cubic YIn$_{3}$ (space group Fm$\bar{3}$m), at 3 GPa by DFT (r2SCAN) → lattice parameter a 7.347 Å, D$_{calc}$ 7.259 g/cm^3, mean nearest-neighbor separation 3.181 Å, mean distance between the indium site and the 8 closest atoms 3.181 Å
hexagonal CsCuI$_{3}$ (space group P6$_{3}$/mmc) by DFT (PBE) → D$_{calc}$ 4.950 g/cm^3, mean nearest-neighbor separation 3.065 Å, lattice parameter a 7.999 Å, c-axis lattice parameter 6.988 Å, mean distance between the copper site and the 6 closest atoms 2.831 Å
monoclinic Fe$_{3}$MnPt$_{3}$Ni (space group P2/m) by DFT (PBEsol) → mean atomic volume 13.0 Å^3/atom
cubic tungsten (space group Im$\bar{3}$m) by rSCAN → density of states within about 0.2 eV of the Fermi energy 0.398 states/eV per atom, average band velocity magnitude at E$_{F}$ 8.739 10⁵ m/s, modulus of rigidity (Hill average) 156.4 GPa, modulus of elasticity (Hill average) 405.4 GPa, elastic stiffness constant C$_{11}$ 567.2 GPa, elastic stiffness constant C$_{12}$ 212.8 GPa [measured: shear modulus 160.6 GPa (bcc), Young's modulus 400 GPa (bcc), C11 523.3 GPa (single crystal, 300 K, adiabatic), C12 205.8 GPa (single crystal, 293 K, ultrasonic)]